| Compound | Space group | Case | Theory | Remark | Highest zone-center phonon [cm-1] |
|---|---|---|---|---|---|
| AuSn2 | R-3m | +0.75% shear strain between [11-20] and [0001] | r2SCAN | without LO-TO splitting | 106 |
| tetragonal Pd₃Sc₂Mg | P4/mmm, #123 | - | HSE06 | without LO-TO splitting | 276 |
| tetragonal CdNaAsO₄ | I4̄, #82 | - | r2SCAN | without LO-TO splitting | 829 |
| rhombohedral Ga₅InSb₆ | R3, #146 | +2% isotropic strain within the (0001) plane | PBEsol | without LO-TO splitting | 206 |